1. SnReS3Se [P3m1]: r2SCAN+rVV10 DOS near EF (about ±0.4 eV) 0.376 states/eV per atom
2. In2SbF [P4/nmm], using the In2AsF cell parameters: PBE+D3 DOS near EF (about ±0.2 eV) 0.381 states/eV per atom
3. β-tin Si [I41/amd], uniaxial strain ε = +4.5% along [110]: SCAN DOS near EF (about ±0.2 eV) 0.344 states/eV per atom, Fermi-surface average of vF 13.20 10⁵ m/s, strain energy 18.19 meV/atom, uniaxial stress σ (positive in tension) 7.463 GPa
4. HfZrCrN3 [P3m1]: HSEsol magnetization M 0.00 μB/atom
5. C36 TiCo2 [P63/mmc], uniaxial strain ε = +2% along [0001]: MEAM (force field) strain energy 3.518 meV/atom, uniaxial stress σ (positive in tension) 4.639 GPa
6. GaAlN2 [R3m], using the InAlN2 cell parameters: GW (G₀W₀@PBEsol) theoretical VBM–CBM gap 2.36 eV
7. YGaO3 [R-3c]: SevenNet-0 (machine-learned potential) mean atomic volume 11.4 Å^3/atom
8. Li2MnGe2 [Imma]: DFT-PBE length of lattice vector a 4.126 Å, unit-cell parameter b 4.141 Å, unit-cell edge length c 18.98 Å